First-principles data

crystal & functional & remark & result \\
\hline
single Rh adatom on a 1-ML pseudomorphic Rh film on Ru(0001) & DFT (PBEsol) & not checked against measurements; the added element's arrangement is assumed & lowest hopping diffusion barrier 0.175 eV \\
single Co atom adsorbed on the bare (001) surface of W$_{2}$N in the tetragonal β-Mo$_{2}$N structure & r²SCAN+rVV10 & this method missed its lab check on barriers; the adatom is metastable, as it's lower once it enters or rearranges the surface; the slab's magnetism may be an artefact; the surface is metastable, as it has a lower form & lowest hopping diffusion barrier 0.918 eV \\
single Ru adatom on Au-substituted Cu(100) (Au in 1/4 of the top layer) & r²SCAN+rVV10 & not checked against measurements; the adatom is metastable, as it's lower once it enters or rearranges the surface; the added element's arrangement is assumed & lowest hopping diffusion barrier 0.596 eV; adatom–surface atom exchange barrier, E$_{ex}$ 0.466 eV \\
individual Mo ad-atom on Mo(110) whose topmost layer has one in four atoms replaced by Ti & RPBE & not checked against measurements; the added element's arrangement is assumed & lowest hopping diffusion barrier 1.106 eV \\
Al/Al(110), single adatom & DFT (PBEsol) & the same calculation in r2SCAN+rVV10 missed its lab check on barriers & lowest hopping diffusion barrier 0.557 eV; adatom migration barrier for hopping in the second most favorable direction 0.943 eV; adatom–surface atom exchange barrier, E$_{ex}$ 0.544 eV \\
molybdenum adatom on rhodium (111) & RPBE & the same calculation in r2SCAN+rVV10 missed its lab check on barriers & lowest hopping diffusion barrier 0.419 eV \\
single Ir_ad on TiN(111) + 1 ML O (adlayer at the next N lattice positions) & RPBE & the same calculation in r2SCAN+rVV10 missed its lab check on barriers; the adatom is metastable, as it's lower once it enters or rearranges the surface; it may sink or react before it hops; an idealized termination & lowest hopping diffusion barrier 0.696 eV \\
single Cu adatom on Cr-substituted Co(0001) (Cr in 1/4 of the top layer) & RPBE & not checked against measurements; the added element's arrangement is assumed & lowest hopping diffusion barrier 0.304 eV \\
lone manganese adatom on otherwise adsorbate-free β-Mo$_{2}$N(001) & rev-vdW-DF2 & the same calculation in r2SCAN+rVV10 missed its lab check on barriers & lowest hopping diffusion barrier 0.580 eV \\
one W adatom on the Ta(110) surface biaxially compressed by 1.5% & RPBE & not checked against measurements & lowest hopping diffusion barrier 0.716 eV \\
a single W adatom on two layers of pseudomorphic Ta on W(110) & RPBE & not checked against measurements; the added element's arrangement is assumed & lowest hopping diffusion barrier 0.659 eV \\
one Cu adatom on the Au(111) surface biaxially compressed by 3% & DFT (PBEsol) & not checked against measurements & lowest hopping diffusion barrier 0.093 eV \\
single manganese adatom supported on monolayer HfS$_{2}$ in the 1T phase & DFT (PBEsol) & the same calculation in r2SCAN+rVV10 missed its lab check on barriers & lowest hopping diffusion barrier 0.859 eV \\
a single F adatom on bare NiSi(010), in the setting Pnma, whose b is the shortest axis & RPBE & the same calculation in r2SCAN+rVV10 missed its lab check on barriers; probably depends on the cell's size; the thin slab distorts; the surface is metastable, as it has a lower form & lowest hopping diffusion barrier 1.030 eV; adatom migration barrier for hopping in the second most favorable direction 2.016 eV \\
a single Ga adatom on bare GaN(10-10) & r²SCAN+rVV10 & this method missed its lab check on barriers & lowest hopping diffusion barrier 0.470 eV; adatom migration barrier for hopping in the second most favorable direction 1.100 eV \\
single Ru adatom on bare CoSi2(111), ending in a Si-Co-Si trilayer & rev-vdW-DF2 & the same calculation in r2SCAN+rVV10 missed its lab check on barriers; functionals disagree on its spin & lowest hopping diffusion barrier 2.302 eV \\
molybdenum adatom on osmium (0001) & RPBE & the same calculation in r2SCAN+rVV10 missed its lab check on barriers & lowest hopping diffusion barrier 0.582 eV \\
silver adatom on nickel (111) & RPBE & the same calculation in r2SCAN+rVV10 missed its lab check on barriers & lowest hopping diffusion barrier 0.043 eV \\
a single P adatom on monolayer MoS2 & r²SCAN+rVV10 & this method missed its lab check on barriers & lowest hopping diffusion barrier 0.608 eV \\
single Pt adatom on Pt(111) with 1.5% in-plane biaxial compression & r²SCAN+rVV10 & not checked against measurements; the program warned about an electronic state & lowest hopping diffusion barrier 0.342 eV \\
a single Si adatom on θ-TaN(0001), with a full layer of NH in the places of the next N & rev-vdW-DF2 & the same calculation in r2SCAN+rVV10 missed its lab check on barriers; an idealized termination & lowest hopping diffusion barrier 0.681 eV \\